α-cristobalite SiO2(101) surface with 4.9 single silanol groups per nm², band of the antisymmetric C-H stretch of CH3 bonded to N (the higher in wavenumber of 2 such; 4 modes per cell) at the reacting site after the step O-SiMe3* + SiH(NMe2)3 → O-SiH(NMe2)2* + SiMe3(NMe2) (earlier: SiMe3(NMe2) binds at O-H and loses NMe2 as HNMe2), lateral cell size 1.6 nm² by PBEsol (remark: not checked against measurements; the product may have lower forms; rough, from few k-points) → IIR per cell (in-plane, x + y) 49 km/mol